compound; symmetry; system; functional; remark; magnetic moment per atom [μB/atom]
Mn3Co; No. 65; -; DFT-PBE; doubtful; 0.9
Mn2NH; R-3m; -; HSEsol; -; 1.6
CdMnV2O6; No. 7; -; PBE+U; -; 0.0
L11 NiCu; -; +3% axial strain in the [0001] direction; DFT-PBEsol; -; 0.1